Within TPSS, a freestanding sheet of HgBr2 is found to have an EA of 4.90 eV.
A freestanding sheet of GaN was studied in PBE, where its EA equals 3.13 eV.